Simulation summary

Calculations on C24H14O (#4) with r2SCAN+rVV10 yield a V/N of 9 Å^3/atom.